Relaxed structures from a DFT study of these cases:
- a 2-atom Au cluster on bare RuO2(110)
- a single Au adatom on bare RuO2(110)
- a 3-atom Au cluster on bare RuO2(110)
- a 4-atom Au cluster on bare RuO2(110)
- a 5-atom Au cluster on bare RuO2(110)
- a 6-atom Au cluster on bare RuO2(110)

They can include metastable forms and reference structures, such as a clean host or a free molecule. Learned potentials proposed many of the starting structures, and made any amorphous part.

A slab (Au4O72Ru36, net moment 4.2 μB), relaxed in RPBE with the first 36 atoms held:
112
Lattice="11.253 0 0 -4.1649 10.4539 0 0 0 27.3" pbc="T T F"
O 0 0 2
O 8.684 1.742 2
O 6.114 3.484 2
O 3.544 5.227 2
O 0.975 6.969 2
O -1.595 8.711 2
O 2.367 0.725 3.229
Ru 4.342 0.871 3.229
Ru 9.968 0.871 3.229
O 6.316 1.017 3.229
O -0.202 2.467 3.229
Ru 1.772 2.613 3.229
Ru 7.399 2.613 3.229
O 3.747 2.759 3.229
O 8.481 4.21 3.229
Ru -0.797 4.356 3.229
Ru 4.829 4.356 3.229
O 1.177 4.502 3.229
O 5.912 5.952 3.229
Ru 2.259 6.098 3.229
Ru 7.886 6.098 3.229
O -1.393 6.244 3.229
O 3.342 7.694 3.229
Ru -0.31 7.84 3.229
Ru 5.316 7.84 3.229
O 7.291 7.986 3.229
O 0.772 9.437 3.229
Ru -2.88 9.582 3.229
Ru 2.747 9.582 3.229
O 4.721 9.728 3.229
O 0 0 4.457
O 8.684 1.742 4.457
O 6.114 3.484 4.457
O 3.544 5.227 4.457
O 0.975 6.969 4.457
O -1.595 8.711 4.457
O 4.343 0.87 5.149
O 1.772 2.613 5.145
O -0.797 4.355 5.144
O 7.885 6.098 5.149
O 5.316 7.84 5.155
O 2.747 9.582 5.155
O 1.971 0.138 6.439
O 6.713 1.602 6.443
Ru 3.056 1.743 6.388
O -0.598 1.884 6.437
O 4.145 3.344 6.439
Ru 0.487 3.484 6.39
O 8.082 3.624 6.439
O 1.573 5.085 6.437
Ru -2.081 5.226 6.388
O 5.514 5.366 6.444
O -0.997 6.831 6.439
Ru 6.596 6.972 6.401
O 2.947 7.111 6.446
O 7.688 8.572 6.444
Ru 4.031 8.711 6.415
O 0.375 8.851 6.444
O 5.116 10.311 6.445
Ru 1.467 10.45 6.4
Ru 0 -0.001 6.468
Ru 8.683 1.742 6.468
Ru 6.114 3.484 6.479
Ru 3.545 5.227 6.468
Ru 0.974 6.969 6.468
Ru -1.595 8.711 6.479
O 4.336 0.875 7.647
O 7.892 6.094 7.647
O 1.769 2.616 7.657
O -0.794 4.353 7.657
O 5.318 7.839 7.676
O 2.745 9.584 7.676
O 8.672 1.759 8.428
O 6.114 3.484 8.446
O 3.555 5.209 8.429
O 0.954 6.973 8.428
O -1.595 8.711 8.447
O -4.145 10.449 8.429
Ru 4.329 0.879 9.542
Ru 1.758 2.623 9.549
Ru -0.783 4.346 9.549
Ru 7.899 6.089 9.542
O 3.346 7.701 9.637
Ru 5.32 7.837 9.625
Ru 2.742 9.585 9.625
O 4.716 9.722 9.638
O 2.368 0.759 9.733
O 6.283 1.005 9.698
O -0.202 2.467 9.741
O 3.715 2.745 9.733
O 8.513 4.223 9.733
O 1.177 4.501 9.742
O 5.945 5.963 9.697
O -1.394 6.209 9.734
O 7.292 7.95 9.698
O 0.771 9.472 9.698
Ru 9.96 0.86 9.756
Ru 7.419 2.592 9.771
Ru 4.809 4.376 9.77
Ru 2.267 6.109 9.756
Ru -0.283 7.829 9.771
Ru -2.906 9.593 9.77
O 6.114 3.484 10.812
O -1.595 8.711 10.812
O 8.649 1.692 11.043
O 3.579 5.277 11.041
O 1.008 7.019 11.042
O 7.054 10.403 11.04
Au 7.726 0.133 12.324
Au 4.503 6.836 12.322
Au 2.116 8.455 12.322
Au 5.948 8.968 12.324

A slab (Au4O72Ru36, net moment 8.5 μB), relaxed in r2SCAN+rVV10 with the first 36 atoms held:
112
Lattice="11.253 0 0 -4.1649 10.4539 0 0 0 27.3" pbc="T T F"
O 0 0 2
O 8.684 1.742 2
O 6.114 3.484 2
O 3.544 5.227 2
O 0.975 6.969 2
O -1.595 8.711 2
O 2.367 0.725 3.229
Ru 4.342 0.871 3.229
Ru 9.968 0.871 3.229
O 6.316 1.017 3.229
O -0.202 2.467 3.229
Ru 1.772 2.613 3.229
Ru 7.399 2.613 3.229
O 3.747 2.759 3.229
O 8.481 4.21 3.229
Ru -0.797 4.356 3.229
Ru 4.829 4.356 3.229
O 1.177 4.502 3.229
O 5.912 5.952 3.229
Ru 2.259 6.098 3.229
Ru 7.886 6.098 3.229
O -1.393 6.244 3.229
O 3.342 7.694 3.229
Ru -0.31 7.84 3.229
Ru 5.316 7.84 3.229
O 7.291 7.986 3.229
O 0.772 9.437 3.229
Ru -2.88 9.582 3.229
Ru 2.747 9.582 3.229
O 4.721 9.728 3.229
O 0 0 4.457
O 8.684 1.742 4.457
O 6.114 3.484 4.457
O 3.544 5.227 4.457
O 0.975 6.969 4.457
O -1.595 8.711 4.457
O 4.341 0.865 5.101
O 1.771 2.608 5.101
O -0.803 4.352 5.106
O 7.882 6.092 5.106
O 5.311 7.834 5.101
O 2.742 9.577 5.101
Ru 3.058 1.738 6.325
Ru 0.482 3.484 6.33
Ru 9.169 5.222 6.344
Ru 6.599 6.964 6.331
Ru 4.028 8.709 6.325
Ru 1.46 10.449 6.33
O 1.971 0.143 6.384
O 6.708 1.589 6.376
Ru 8.683 1.734 6.415
O -0.597 1.884 6.386
O 4.137 3.335 6.374
Ru 6.113 3.477 6.416
O 8.088 3.624 6.393
O 1.566 5.079 6.372
Ru 3.54 5.223 6.408
O 5.517 5.366 6.389
O -1.004 6.82 6.382
Ru 0.971 6.965 6.42
O 2.947 7.112 6.384
O 7.68 8.562 6.373
Ru -1.601 8.708 6.416
O 0.375 8.854 6.39
O 5.113 10.301 6.369
Ru 7.085 10.449 6.413
O 4.345 0.869 7.574
O 1.778 2.613 7.558
O -0.786 4.359 7.574
O 7.882 6.111 7.572
O 5.315 7.848 7.567
O 2.747 9.585 7.574
O 8.686 1.692 8.343
O 6.083 3.451 8.34
O 3.523 5.214 8.338
O 0.969 6.954 8.344
O -1.618 8.707 8.349
O 7.073 10.423 8.344
Ru 4.343 0.851 9.429
Ru 1.781 2.594 9.409
O 8.474 4.202 9.438
Ru 5.292 7.837 9.419
Ru 2.737 9.577 9.426
Ru -0.8 4.343 9.466
Ru 7.856 6.08 9.452
O 2.379 0.726 9.609
O -0.172 2.46 9.556
Ru 7.413 2.606 9.577
O 3.741 2.721 9.636
Ru 4.809 4.354 9.625
O 1.177 4.462 9.6
O 5.882 5.964 9.552
Ru 2.252 6.075 9.636
O -1.437 6.225 9.552
O 3.33 7.707 9.613
Ru -0.342 7.831 9.608
O 0.776 9.428 9.62
Ru 9.986 0.86 9.658
O 6.314 1.003 9.663
O 7.25 7.95 9.661
Ru -2.904 9.569 9.679
O 4.694 9.71 9.668
O 3.54 5.229 10.747
O 0.005 0.015 10.802
O 6.136 3.588 10.831
O -1.626 8.704 10.763
O 8.812 1.84 10.878
O 0.947 6.894 10.856
Au 9.669 3.407 11.999
Au 7.248 4.814 12.059
Au -0.206 5.662 12.056
Au 9.082 5.432 13.748

A slab (Au4O72Ru36, net moment 4.5 μB), relaxed in RPBE with the first 36 atoms held:
112
Lattice="11.253 0 0 -4.1649 10.4539 0 0 0 27.3" pbc="T T F"
O 0 0 2
O 8.684 1.742 2
O 6.114 3.484 2
O 3.544 5.227 2
O 0.975 6.969 2
O -1.595 8.711 2
O 2.367 0.725 3.229
Ru 4.342 0.871 3.229
Ru 9.968 0.871 3.229
O 6.316 1.017 3.229
O -0.202 2.467 3.229
Ru 1.772 2.613 3.229
Ru 7.399 2.613 3.229
O 3.747 2.759 3.229
O 8.481 4.21 3.229
Ru -0.797 4.356 3.229
Ru 4.829 4.356 3.229
O 1.177 4.502 3.229
O 5.912 5.952 3.229
Ru 2.259 6.098 3.229
Ru 7.886 6.098 3.229
O -1.393 6.244 3.229
O 3.342 7.694 3.229
Ru -0.31 7.84 3.229
Ru 5.316 7.84 3.229
O 7.291 7.986 3.229
O 0.772 9.437 3.229
Ru -2.88 9.582 3.229
Ru 2.747 9.582 3.229
O 4.721 9.728 3.229
O 0 0 4.457
O 8.684 1.742 4.457
O 6.114 3.484 4.457
O 3.544 5.227 4.457
O 0.975 6.969 4.457
O -1.595 8.711 4.457
O 4.339 0.869 5.148
O 1.773 2.607 5.148
O -0.804 4.347 5.149
O 5.314 7.833 5.148
O 2.744 9.58 5.145
O 7.877 6.09 5.152
O 6.71 1.597 6.435
Ru 3.059 1.738 6.397
O -0.596 1.876 6.445
Ru 0.483 3.482 6.393
O 1.569 5.08 6.424
Ru 9.169 5.221 6.402
O -1.001 6.823 6.43
Ru 6.597 6.965 6.399
O 2.944 7.108 6.439
O 7.689 8.566 6.442
Ru 4.03 8.709 6.389
O 0.375 8.85 6.44
O 5.118 10.306 6.427
Ru 1.46 10.452 6.392
O 1.969 0.132 6.458
Ru 8.685 1.736 6.454
O 4.142 3.344 6.452
Ru 6.113 3.477 6.487
O 8.082 3.622 6.452
Ru 3.535 5.226 6.479
O 5.509 5.36 6.469
Ru 0.972 6.964 6.451
Ru -1.593 8.704 6.476
Ru 7.086 10.446 6.478
O 1.779 2.616 7.649
O 4.349 0.867 7.667
O -0.79 4.36 7.662
O 7.887 6.105 7.658
O 5.309 7.849 7.66
O 2.748 9.587 7.66
O 8.683 1.71 8.406
O 0.961 6.952 8.406
O -1.602 8.694 8.449
O 7.075 10.409 8.444
O 6.086 3.456 8.468
O 3.5 5.223 8.454
Ru 1.77 2.597 9.544
Ru 2.732 9.577 9.547
Ru 4.351 0.847 9.569
O 8.47 4.2 9.6
Ru -0.814 4.331 9.597
Ru 7.861 6.075 9.57
Ru 5.284 7.84 9.56
O 2.388 0.731 9.703
O -0.186 2.46 9.666
O 3.733 2.719 9.742
Ru 4.792 4.365 9.742
O 1.146 4.463 9.745
O 5.889 5.971 9.672
O -1.425 6.199 9.716
O 3.318 7.716 9.742
O 0.791 9.424 9.741
Ru 9.932 0.893 9.785
O 6.316 0.996 9.781
Ru 7.447 2.581 9.752
Ru 2.173 6.116 9.8
Ru -0.279 7.777 9.781
O 7.249 7.942 9.754
Ru -2.879 9.557 9.761
O 4.676 9.715 9.785
O -0.006 0.015 10.839
O 3.502 5.246 10.841
O -1.574 8.683 10.862
O 6.152 3.553 10.975
O 8.806 1.848 11.13
O 0.934 6.922 11.199
Au 9.726 3.447 12.256
Au 7.176 4.658 12.452
Au -0.242 5.779 12.524
Au 9.005 5.342 14.231

A slab (Au5O72Ru36, net moment 2 μB), relaxed in PBEsol with the first 36 atoms held:
113
Lattice="11.253 0 0 -4.1649 10.4539 0 0 0 27.3" pbc="T T F"
O 0 0 2
O 8.684 1.742 2
O 6.114 3.484 2
O 3.544 5.227 2
O 0.975 6.969 2
O -1.595 8.711 2
O 2.367 0.725 3.229
Ru 4.342 0.871 3.229
Ru 9.968 0.871 3.229
O 6.316 1.017 3.229
O -0.202 2.467 3.229
Ru 1.772 2.613 3.229
Ru 7.399 2.613 3.229
O 3.747 2.759 3.229
O 8.481 4.21 3.229
Ru -0.797 4.356 3.229
Ru 4.829 4.356 3.229
O 1.177 4.502 3.229
O 5.912 5.952 3.229
Ru 2.259 6.098 3.229
Ru 7.886 6.098 3.229
O -1.393 6.244 3.229
O 3.342 7.694 3.229
Ru -0.31 7.84 3.229
Ru 5.316 7.84 3.229
O 7.291 7.986 3.229
O 0.772 9.437 3.229
Ru -2.88 9.582 3.229
Ru 2.747 9.582 3.229
O 4.721 9.728 3.229
O 0 0 4.457
O 8.684 1.742 4.457
O 6.114 3.484 4.457
O 3.544 5.227 4.457
O 0.975 6.969 4.457
O -1.595 8.711 4.457
O 4.351 0.865 5.109
O 1.772 2.613 5.108
O -0.806 4.362 5.109
O 7.88 6.102 5.112
O 5.316 7.84 5.113
O 2.753 9.578 5.112
Ru 3.068 1.734 6.308
Ru 0.477 3.492 6.308
Ru 9.169 5.228 6.321
Ru 6.598 6.972 6.324
Ru 4.035 8.709 6.324
Ru 1.464 10.453 6.321
Ru 0.001 0 6.39
O 1.972 0.132 6.375
O 6.713 1.603 6.369
Ru 8.677 1.745 6.4
O -0.607 1.88 6.375
O 4.151 3.346 6.374
Ru 6.12 3.482 6.4
O 8.084 3.624 6.369
O 1.573 5.094 6.375
Ru 3.544 5.226 6.39
O 5.516 5.361 6.376
O -0.995 6.829 6.369
Ru 0.97 6.974 6.4
O 2.939 7.108 6.377
O 7.694 8.572 6.377
Ru -1.59 8.707 6.4
O 0.375 8.851 6.369
O 5.117 10.32 6.377
O 1.772 2.613 7.47
O 7.888 6.097 7.536
O 2.745 9.584 7.536
O 4.364 0.856 7.551
O -0.82 4.371 7.551
O 5.316 7.84 7.554
O 8.655 1.749 8.334
O 6.142 3.478 8.333
O 3.575 5.271 8.309
O 0.958 6.993 8.334
O -1.578 8.687 8.334
O 7.058 10.409 8.309
Ru 1.772 2.613 9.339
O 2.351 0.747 9.372
O -0.176 2.46 9.372
O 3.72 2.766 9.373
O 1.193 4.479 9.372
Ru 7.899 6.089 9.395
Ru 5.316 7.84 9.428
Ru 2.734 9.591 9.396
Ru 4.327 0.881 9.457
Ru -0.783 4.345 9.457
Ru 9.959 0.867 9.56
O 6.311 0.999 9.585
Ru 7.398 2.614 9.64
O 8.486 4.227 9.585
Ru 4.839 4.359 9.561
O 5.942 5.97 9.568
Ru 2.259 6.108 9.56
O -1.407 6.232 9.585
O 3.347 7.729 9.568
Ru -0.31 7.84 9.64
O 7.285 7.952 9.568
O 0.787 9.448 9.585
Ru -2.88 9.572 9.56
O 4.691 9.71 9.568
O 3.546 5.229 10.622
O 7.087 10.451 10.623
O 8.792 1.827 10.841
O 6.005 3.4 10.844
O 0.936 6.836 10.843
O -1.557 8.843 10.842
Au 3.051 0.193 11.931
Au 4.492 2.319 11.931
Au -0.945 2.904 11.93
Au 0.497 5.03 11.931
Au 1.773 2.612 12.133

A slab (Au5O72Ru36, net moment 1.9 μB), relaxed in PBEsol with the first 36 atoms held:
113
Lattice="11.253 0 0 -4.1649 10.4539 0 0 0 27.3" pbc="T T F"
O 0 0 2
O 8.684 1.742 2
O 6.114 3.484 2
O 3.544 5.227 2
O 0.975 6.969 2
O -1.595 8.711 2
O 2.367 0.725 3.229
Ru 4.342 0.871 3.229
Ru 9.968 0.871 3.229
O 6.316 1.017 3.229
O -0.202 2.467 3.229
Ru 1.772 2.613 3.229
Ru 7.399 2.613 3.229
O 3.747 2.759 3.229
O 8.481 4.21 3.229
Ru -0.797 4.356 3.229
Ru 4.829 4.356 3.229
O 1.177 4.502 3.229
O 5.912 5.952 3.229
Ru 2.259 6.098 3.229
Ru 7.886 6.098 3.229
O -1.393 6.244 3.229
O 3.342 7.694 3.229
Ru -0.31 7.84 3.229
Ru 5.316 7.84 3.229
O 7.291 7.986 3.229
O 0.772 9.437 3.229
Ru -2.88 9.582 3.229
Ru 2.747 9.582 3.229
O 4.721 9.728 3.229
O 0 0 4.457
O 8.684 1.742 4.457
O 6.114 3.484 4.457
O 3.544 5.227 4.457
O 0.975 6.969 4.457
O -1.595 8.711 4.457
O 4.351 0.865 5.109
O 1.772 2.613 5.106
O -0.806 4.362 5.109
O 7.88 6.102 5.111
O 5.316 7.84 5.113
O 2.753 9.578 5.112
Ru 3.068 1.735 6.306
Ru 0.477 3.492 6.306
Ru -2.084 5.228 6.32
Ru 6.598 6.971 6.323
Ru 4.035 8.709 6.323
Ru 1.464 10.453 6.32
Ru 0.001 0.001 6.391
O 1.972 0.132 6.372
O 6.714 1.603 6.368
Ru 8.678 1.744 6.402
O -0.607 1.88 6.372
O 4.151 3.346 6.372
Ru 6.12 3.482 6.402
O 8.084 3.623 6.368
O 1.573 5.095 6.372
Ru 3.544 5.226 6.391
O 5.515 5.361 6.374
O -0.995 6.83 6.368
Ru 0.971 6.974 6.402
O 2.94 7.107 6.375
O 7.693 8.573 6.374
Ru -1.591 8.707 6.402
O 0.375 8.851 6.368
O 5.117 10.319 6.375
O 4.364 0.856 7.549
O 1.772 2.613 7.467
O -0.819 4.37 7.549
O 7.888 6.097 7.533
O 2.745 9.584 7.533
O 5.316 7.84 7.552
O 8.655 1.747 8.335
O 6.142 3.48 8.334
O 3.574 5.27 8.309
O 0.96 6.993 8.334
O -1.58 8.687 8.335
O 7.059 10.41 8.309
Ru 1.772 2.613 9.336
O 2.35 0.749 9.373
O -0.174 2.46 9.373
O 3.718 2.766 9.374
O 1.194 4.478 9.373
Ru 7.9 6.088 9.393
Ru 5.316 7.84 9.428
Ru 2.732 9.592 9.393
Ru 4.327 0.881 9.458
Ru -0.783 4.346 9.458
Ru 9.958 0.868 9.561
O 6.312 1 9.583
Ru 7.398 2.614 9.642
O 8.485 4.226 9.583
Ru 4.84 4.358 9.561
O 5.942 5.971 9.566
Ru 2.258 6.109 9.561
O -1.406 6.233 9.583
O 3.348 7.73 9.565
Ru -0.31 7.84 9.642
O 7.284 7.951 9.565
O 0.786 9.447 9.583
Ru -2.878 9.572 9.561
O 4.691 9.709 9.565
O 3.548 5.232 10.619
O 7.085 10.448 10.62
O 8.792 1.827 10.844
O 6.005 3.4 10.847
O 0.936 6.836 10.846
O -1.556 8.843 10.845
Au 3.052 0.193 11.928
Au 4.493 2.318 11.928
Au -0.948 2.905 11.927
Au 0.494 5.03 11.928
Au 1.773 2.612 12.13

A slab (Au5O72Ru36, net moment 3.5 μB), relaxed in PBEsol with the first 36 atoms held:
113
Lattice="11.253 0 0 -4.1649 10.4539 0 0 0 27.3" pbc="T T F"
O 0 0 2
O 8.684 1.742 2
O 6.114 3.484 2
O 3.544 5.227 2
O 0.975 6.969 2
O -1.595 8.711 2
O 2.367 0.725 3.229
Ru 4.342 0.871 3.229
Ru 9.968 0.871 3.229
O 6.316 1.017 3.229
O -0.202 2.467 3.229
Ru 1.772 2.613 3.229
Ru 7.399 2.613 3.229
O 3.747 2.759 3.229
O 8.481 4.21 3.229
Ru -0.797 4.356 3.229
Ru 4.829 4.356 3.229
O 1.177 4.502 3.229
O 5.912 5.952 3.229
Ru 2.259 6.098 3.229
Ru 7.886 6.098 3.229
O -1.393 6.244 3.229
O 3.342 7.694 3.229
Ru -0.31 7.84 3.229
Ru 5.316 7.84 3.229
O 7.291 7.986 3.229
O 0.772 9.437 3.229
Ru -2.88 9.582 3.229
Ru 2.747 9.582 3.229
O 4.721 9.728 3.229
O 0 0 4.457
O 8.684 1.742 4.457
O 6.114 3.484 4.457
O 3.544 5.227 4.457
O 0.975 6.969 4.457
O -1.595 8.711 4.457
O 4.344 0.871 5.11
O 1.773 2.614 5.115
O -0.797 4.356 5.115
O 7.885 6.1 5.11
O 5.315 7.842 5.109
O 2.749 9.582 5.109
Ru 3.056 1.744 6.32
Ru 0.488 3.485 6.333
Ru -2.08 5.226 6.32
Ru 6.598 6.972 6.315
Ru 4.032 8.712 6.319
Ru 1.466 10.452 6.315
Ru 0 0.002 6.395
O 1.967 0.138 6.374
O 6.716 1.607 6.373
Ru 8.685 1.743 6.395
O -0.6 1.881 6.377
O 4.145 3.35 6.374
Ru 6.115 3.485 6.397
O 8.084 3.621 6.374
O 1.576 5.089 6.377
Ru 3.544 5.228 6.395
O 5.513 5.364 6.372
O -0.991 6.832 6.374
Ru 0.976 6.969 6.395
O 2.944 7.108 6.37
O 7.691 8.576 6.373
Ru -1.595 8.712 6.398
O 0.373 8.848 6.372
O 5.12 10.316 6.371
O 4.351 0.867 7.525
O 1.776 2.612 7.547
O -0.799 4.359 7.547
O 7.879 6.104 7.525
O 5.313 7.844 7.542
O 2.751 9.581 7.542
O 8.668 1.744 8.317
O 6.115 3.485 8.323
O 3.562 5.227 8.317
O 0.968 6.985 8.317
O -1.594 8.713 8.323
O -4.157 10.44 8.318
Ru 4.361 0.861 9.388
Ru 7.87 6.112 9.388
Ru 5.3 7.854 9.41
Ru 2.765 9.572 9.41
O 2.41 0.736 9.522
O -0.191 2.483 9.456
Ru 1.781 2.61 9.455
O 3.754 2.72 9.523
O 8.476 4.253 9.522
Ru -0.804 4.362 9.455
O 1.168 4.489 9.455
O -1.432 6.236 9.523
Ru 9.981 0.89 9.571
O 6.321 0.98 9.566
Ru 7.41 2.615 9.59
Ru 4.821 4.357 9.589
O 5.91 5.992 9.565
Ru 2.249 6.082 9.57
O 3.342 7.694 9.583
Ru -0.305 7.833 9.589
O 7.255 7.977 9.566
O 0.81 9.45 9.565
Ru -2.882 9.594 9.589
O 4.724 9.732 9.584
O 6.115 3.485 10.623
O -1.594 8.712 10.623
O 0.087 0.096 10.823
O 8.741 1.858 10.824
O 3.491 5.117 10.821
O 0.892 6.879 10.822
Au 0.966 1.579 11.998
Au 9.794 3.224 11.998
Au 2.438 3.753 11.999
Au 0.016 5.397 12
Au 0.49 3.487 13.818

A slab (Au5O72Ru36, net moment 8.4 μB), relaxed in r2SCAN+rVV10 with the first 36 atoms held:
113
Lattice="11.253 0 0 -4.1649 10.4539 0 0 0 27.3" pbc="T T F"
O 0 0 2
O 8.684 1.742 2
O 6.114 3.484 2
O 3.544 5.227 2
O 0.975 6.969 2
O -1.595 8.711 2
O 2.367 0.725 3.229
Ru 4.342 0.871 3.229
Ru 9.968 0.871 3.229
O 6.316 1.017 3.229
O -0.202 2.467 3.229
Ru 1.772 2.613 3.229
Ru 7.399 2.613 3.229
O 3.747 2.759 3.229
O 8.481 4.21 3.229
Ru -0.797 4.356 3.229
Ru 4.829 4.356 3.229
O 1.177 4.502 3.229
O 5.912 5.952 3.229
Ru 2.259 6.098 3.229
Ru 7.886 6.098 3.229
O -1.393 6.244 3.229
O 3.342 7.694 3.229
Ru -0.31 7.84 3.229
Ru 5.316 7.84 3.229
O 7.291 7.986 3.229
O 0.772 9.437 3.229
Ru -2.88 9.582 3.229
Ru 2.747 9.582 3.229
O 4.721 9.728 3.229
O 0 0 4.457
O 8.684 1.742 4.457
O 6.114 3.484 4.457
O 3.544 5.227 4.457
O 0.975 6.969 4.457
O -1.595 8.711 4.457
O 4.353 0.864 5.101
O 1.772 2.613 5.1
O -0.808 4.363 5.101
O 7.88 6.102 5.103
O 5.316 7.84 5.105
O 2.752 9.579 5.103
Ru 3.068 1.735 6.32
Ru 0.476 3.492 6.32
Ru 9.168 5.228 6.334
Ru 6.599 6.971 6.333
Ru 4.034 8.71 6.333
Ru 1.465 10.452 6.334
Ru 0 -0.001 6.408
O 1.977 0.142 6.384
O 6.707 1.594 6.378
Ru 8.678 1.744 6.422
O -0.599 1.889 6.384
O 4.144 3.337 6.384
Ru 6.12 3.482 6.422
O 8.091 3.632 6.378
O 1.567 5.084 6.384
Ru 3.545 5.227 6.409
O 5.522 5.371 6.387
O -1 6.82 6.378
Ru 0.97 6.973 6.422
O 2.946 7.117 6.387
O 7.686 8.563 6.387
Ru -1.591 8.707 6.422
O 0.38 8.86 6.378
O 5.111 10.309 6.387
O 1.773 2.613 7.501
O 4.366 0.855 7.581
O -0.821 4.372 7.58
O 7.886 6.098 7.575
O 5.316 7.84 7.588
O 2.747 9.582 7.575
O 3.573 5.269 8.329
O 7.06 10.411 8.329
O 8.651 1.734 8.353
O 6.147 3.492 8.352
O 0.97 7.002 8.353
O -1.59 8.678 8.353
O 2.346 0.739 9.403
O -0.181 2.452 9.403
Ru 1.772 2.613 9.364
O 3.725 2.774 9.403
O 1.199 4.487 9.403
Ru 7.894 6.093 9.428
Ru 5.316 7.84 9.446
Ru 2.739 9.588 9.428
Ru 4.327 0.881 9.477
Ru -0.782 4.345 9.476
Ru 9.961 0.869 9.606
O 6.315 1.002 9.64
O 8.482 4.224 9.64
Ru 4.837 4.357 9.606
Ru 2.258 6.106 9.606
O -1.405 6.237 9.64
O 0.786 9.443 9.64
Ru -2.878 9.575 9.606
Ru 7.398 2.614 9.677
O 5.934 5.962 9.652
O 3.343 7.719 9.652
Ru -0.31 7.84 9.677
O 7.29 7.962 9.652
O 4.699 9.718 9.652
O 0.021 0.03 10.709
O 3.524 5.196 10.709
O 8.781 1.805 10.899
O 6.016 3.421 10.9
O 0.952 6.855 10.9
O -1.572 8.825 10.899
Au 3.059 0.189 11.983
Au 4.5 2.315 11.983
Au -0.954 2.91 11.982
Au 0.487 5.036 11.983
Au 1.772 2.613 12.183

A slab (Au5O72Ru36, net moment 4.5 μB), relaxed in RPBE with the first 36 atoms held:
113
Lattice="11.253 0 0 -4.1649 10.4539 0 0 0 27.3" pbc="T T F"
O 0 0 2
O 8.684 1.742 2
O 6.114 3.484 2
O 3.544 5.227 2
O 0.975 6.969 2
O -1.595 8.711 2
O 2.367 0.725 3.229
Ru 4.342 0.871 3.229
Ru 9.968 0.871 3.229
O 6.316 1.017 3.229
O -0.202 2.467 3.229
Ru 1.772 2.613 3.229
Ru 7.399 2.613 3.229
O 3.747 2.759 3.229
O 8.481 4.21 3.229
Ru -0.797 4.356 3.229
Ru 4.829 4.356 3.229
O 1.177 4.502 3.229
O 5.912 5.952 3.229
Ru 2.259 6.098 3.229
Ru 7.886 6.098 3.229
O -1.393 6.244 3.229
O 3.342 7.694 3.229
Ru -0.31 7.84 3.229
Ru 5.316 7.84 3.229
O 7.291 7.986 3.229
O 0.772 9.437 3.229
Ru -2.88 9.582 3.229
Ru 2.747 9.582 3.229
O 4.721 9.728 3.229
O 0 0 4.457
O 8.684 1.742 4.457
O 6.114 3.484 4.457
O 3.544 5.227 4.457
O 0.975 6.969 4.457
O -1.595 8.711 4.457
O 4.348 0.866 5.148
O -0.798 4.357 5.148
O 7.883 6.1 5.145
O 5.31 7.844 5.15
O 1.77 2.615 5.151
O 2.751 9.579 5.152
Ru 5.627 -0.001 6.401
O 1.972 0.141 6.432
O 6.713 1.596 6.436
Ru 3.066 1.736 6.39
O 4.143 3.342 6.43
Ru 0.479 3.49 6.398
Ru 6.116 3.484 6.448
O 8.089 3.627 6.433
Ru -2.079 5.224 6.395
O 5.516 5.369 6.427
O -0.996 6.823 6.433
Ru 6.595 6.973 6.39
O 7.685 8.569 6.429
Ru -1.594 8.709 6.45
Ru 4.032 8.71 6.405
O 0.381 8.853 6.436
Ru 8.676 1.746 6.49
O -0.607 1.881 6.46
O 1.572 5.094 6.46
Ru 3.547 5.225 6.47
Ru 0.968 6.975 6.49
O 2.939 7.108 6.459
O 5.116 10.319 6.458
Ru -4.163 10.451 6.47
O 1.776 2.611 7.613
O 7.887 6.098 7.646
O 4.36 0.859 7.676
O -0.819 4.37 7.677
O 5.319 7.838 7.675
O 2.741 9.587 7.666
O 6.126 3.491 8.399
O 3.58 5.253 8.43
O -1.595 8.693 8.398
O 7.074 10.41 8.43
O 8.655 1.752 8.48
O 0.952 6.99 8.482
Ru 1.778 2.609 9.519
Ru 7.895 6.09 9.528
O 2.366 0.739 9.597
Ru 4.332 0.875 9.614
O -0.176 2.464 9.58
O 3.734 2.751 9.602
Ru -0.792 4.351 9.623
O 1.191 4.477 9.58
Ru 5.324 7.834 9.584
Ru 2.73 9.593 9.561
Ru 9.972 0.862 9.715
Ru 2.273 6.094 9.715
O 3.353 7.725 9.73
O 4.694 9.705 9.734
O 6.306 1.01 9.763
Ru 7.327 2.662 9.832
O 8.472 4.236 9.762
Ru 4.903 4.305 9.767
O 5.95 5.96 9.752
O -1.421 6.242 9.761
Ru -0.379 7.885 9.823
O 7.295 7.946 9.754
O 0.774 9.446 9.757
Ru -2.812 9.535 9.768
O 3.589 5.216 10.795
O -4.143 10.418 10.793
O 8.727 1.814 10.987
O 0.928 6.899 10.985
O 6.034 3.457 11.201
O -1.603 8.804 11.198
Au 3.058 0.173 12.344
Au -1.047 2.948 12.261
Au 0.419 5.115 12.256
Au 4.507 2.335 12.365
Au 1.735 2.641 12.535
